According to rev-vdW-DF2 on r2SCAN+rVV10 geometries, the reaction Nb-O + HCl → Nb-Cl + H-O of one molecule with one Nb-O bond in non-crystalline Nb<sub>2</sub>O<sub>5</sub> (at one 1.79 Å bond picked for a low transition state, with the attacked Nb bonded to 6 O, and the leaving O to 2 Nb at an angle of 144° to the bond) (remark: the same calculation in r2SCAN+rVV10 missed its lab check on reaction energies; a learned potential made the glass; other bonds change too; the search is unsure in glasses with a metal; the molecule falls apart with no barrier; the attacked bond doesn't fully break) has an overall reaction energy from the free gas molecule and guest-free glass to the product (negative if downhill) of -0.59 eV.